Simulation summary

When a near-interface H-decorated N_C defect in the polar-face SiO2/4H-SiC stack (3.9 Å into the 4H-SiC from interface 1, the Si face, (0001), of 4H-SiC against SiO2) is calculated with DFT-r2SCAN (remark: one site in one model; not checked against measurements), the energy released on binding a free H atom, with the defect in charge state +1 both before and after is -0.23 eV.
We ran DFT-HSE06 on V_O–H complex near the a-Hf0.5Zr0.5O2/a-SiO2 interface (1.2 Å into the amorphous Hf0.5Zr0.5O2 from interface 1) (remark: one site in one model; a nearby site is lower; a lower state of another sort isn't counted; a lower structure may be missing; the passivant doesn't stay bonded at the defect; not checked against measurements) and found that its energy released on binding a free H atom, with the defect in charge state +2 both before and after is 1.19 eV.